First-principles data

calcite-type VBO3 [R-3c], gap: own, wavelength: 589, thickness: 500 by r²SCAN+U with independent particles and r²SCAN+U's gap => spread of the absorption onset energy E_onset between polarisations 0.17 eV, optical absorption coefficient α at 589 nm 14.11 per μm, photovoltaic efficiency limit for an absorber thickness of 500 nm 16.7 %, high-frequency dielectric constant ε_∞ in the independent-particle approximation 4.66
triclinic Ba₂Si(BF₄)₂F₆ [P1], gap: HSE06, wavelength: 258, thickness: 500 by r²SCAN with independent particles and HSE06's gap => spread of the absorption onset energy E_onset between polarisations 0.23 eV, optical absorption coefficient α at 258 nm 0.00 per μm, photovoltaic efficiency limit for an absorber thickness of 500 nm 0.0 %, high-frequency dielectric constant ε_∞ in the independent-particle approximation 2.06, Abbe number V_d 130.0
B-type yttrium(III) oxide, gap: HSE06, wavelength: 420, thickness: 500 by r²SCAN with independent particles and HSE06's gap => spread of the absorption onset energy E_onset between polarisations 0.17 eV, optical absorption coefficient α at 420 nm 0.00 per μm, photovoltaic efficiency limit for an absorber thickness of 500 nm 0.0 %, high-frequency dielectric constant ε_∞ in the independent-particle approximation 3.79, Abbe number V_d 46.4; vs expt.: Y2O3 (Ia-3): electronic permittivity 3.7 (from n squared)
triclinic BaMoO₃F₂ [P-1], gap: HSE06, wavelength: 204, thickness: 500 by r²SCAN with independent particles and HSE06's gap => spread of the absorption onset energy E_onset between polarisations 0.12 eV, optical absorption coefficient α at 204 nm 78.41 per μm, photovoltaic efficiency limit for an absorber thickness of 500 nm 0.0 %, high-frequency dielectric constant ε_∞ in the independent-particle approximation 3.28, Abbe number V_d 32.9
Cs5GeO3(NH)(NH2) [C2/m], gap: HSE06, wavelength: 589, thickness: 500 by r²SCAN with independent particles and HSE06's gap => spread of the absorption onset energy E_onset between polarisations 0.57 eV, optical absorption coefficient α at 589 nm 0.00 per μm, photovoltaic efficiency limit for an absorber thickness of 500 nm 0.7 %, high-frequency dielectric constant ε_∞ in the independent-particle approximation 3.06, Abbe number V_d 27.5
monoclinic BeB₂O₄ [Pc], gap: HSE06, wavelength: 589, thickness: 500 by r²SCAN with independent particles and HSE06's gap => spread of the absorption onset energy E_onset between polarisations 0.20 eV, optical absorption coefficient α at 589 nm 0.00 per μm, photovoltaic efficiency limit for an absorber thickness of 500 nm 0.0 %, high-frequency dielectric constant ε_∞ in the independent-particle approximation 2.81, Abbe number V_d 122.8